DFT results

When lithium aluminum disulfide (LiAlS2) (space group R-3m, rhombohedral) is calculated with HSE06 hybrid DFT, the lowest optical-branch frequency at the BZ center (negative for an imaginary mode) is -146.2 1/cm. When the yttrium scandium indium nitride YScIn2N4 (space group P-42m, tetragonal) is calculated with mTASK, the theoretical band-gap energy is 1.8 eV. When the tungsten tantalum silicide W3TaSi8 (space group P4/mmm, tetragonal) is calculated with AM05, the theoretical band-gap energy is 0.0 eV. When TiTaAuC (space group R3m) is calculated with TM, the cell volume per atom is 14 Å3/atom. When C6 Si5 Ti1 (space group P3m1, trigonal) is calculated with DFT (PBEsol), the cell volume per atom is 11 Å3/atom. When TaNb3N4 (space group Cm) is calculated with r2SCAN meta-GGA, the cell volume per atom is 11 Å3/atom. When iron dicarbide (FeC2) (space group Immm, orthorhombic) is calculated with HSE06 hybrid DFT, the theoretical band-gap energy is 0.0 eV. When C1 Ge3 Si2 (space group Imm2, orthorhombic) is calculated with GFN1-xTB (tight binding), the cell volume per atom is 19 Å3/atom. When Cd1 Mg1 Se1 Te1 (space group R3m, rhombohedral) (at a pressure of 2 GPa) is calculated with PBEsol on HSE06 bands + spin-orbit coupling (remark: doubtful), the μ_n (directional avg., T = 300 K) is 472.3 cm2/V·s and the ab-plane electron mobility μ_e at T = 300 K is 462.7 cm2/V·s. When Al1 B2 N3 (space group P3m1, trigonal) (at a pressure of 2.5 GPa) is calculated with r2SCAN meta-GGA, the a-axis lattice constant is 2.744 Å, the c lattice constant is 6.747 Å, the calculated density is 3.421 g/cm³, the average nearest-neighbor distance is 1.589 Å, the minimum first-shell distance around B is 1.519 Å and the longest B bond length in the first coordination shell is 1.671 Å. We ran r2SCAN meta-GGA on the potassium gallium tin sulfide KGaSnS4 (space group I-4, tetragonal) (-1.5% (001) biaxial strain) and found that its cell volume per atom is 28 Å3/atom. When the Ba-Cu-Sn compound BaCu2Sn2 (space group C2/m, monoclinic) is calculated with PET-MAD-S 1.6 (machine-learned potential), the cell volume per atom is 25 Å3/atom. We ran PET-MAD-S 1.6 (machine-learned potential) on Ge7 Sn3 (space group Imm2, orthorhombic) and found that its cell volume per atom is 27 Å3/atom. We ran DFT-LDA on LaCo2SiGe (space group I4mm) (remark: doubtful: it includes the strain energy of another functional's geometry) and found that its energy of mixing ΔE_mix (reference states: LaCo2Ge2 and LaCo2Si2, both in space group I4/mmm) is -2.114 meV atom⁻¹. When the Ta-Mo-Li compound Ta2MoLi (space group P4/mmm, tetragonal) is calculated with DFT (PBEsol), the formation energy from the elements is 0.2 eV per atom. When As2 In3 P1 (space group I-4m2, tetragonal) is calculated with DFT-LDA, the formation energy from the elements is -0.2 eV per atom.